Calculated properties

crystal, space group, system, method, remark, result
vanadium oxide VO, -, "(112̄0)-oriented film, about 9 Å thick", r2SCAN, "doubtful: the cells may be in different spin or electronic states, so their differences needn't come from the stated change", density of states within about 0.2 eV of the Fermi level 0.425 states/eV per atom
Co-Pt-Al compound CoPt₂Al₄, #166, "(0001) surface plane, 13.5 Å film", r2SCAN+rVV10, -, density of states within about 0.2 eV of the Fermi level 0.147 states/eV per atom
barium copper silicide BaCuSi, #129, "(100) surface plane, 8.3 Å film", rVV10, doubtful, density of states within about 0.2 eV of the Fermi level 0.454 states/eV per atom
ordered Mg₀.₇₅Zn₀.₂₅Au, #123, "(110) surface plane, 4.6 Å film", rev-vdW-DF2, -, density of states within about 0.2 eV of the Fermi level 0.374 states/eV per atom
Mo-Ag compound Mo₆Ag, #69, "(001) surface plane, 15.8 Å film", r2SCAN, -, density of states within about 0.2 eV of the Fermi level 0.691 states/eV per atom
tantalum nickel sulfide TaNi₂S₃, #11, "freestanding sheet, 2 layers", LDA, -, density of states within about 0.2 eV of the Fermi level 0.673 states/eV per atom
MnBSi, #11, "(010) surface plane, 7.1 Å film", PBEsol, -, density of states within about 0.2 eV of the Fermi level 0.514 states/eV per atom; spin polarisation near the Fermi level -0.50 %; largest spin moment on one atom 1.531 μB
Ta-W-Co compound Ta₂WCo₉, -, "(0001)-oriented film, about 12 Å thick ({111} on the underlying cubic axes)", HSE06, -, density of states within about 0.2 eV of the Fermi level 0.470 states/eV per atom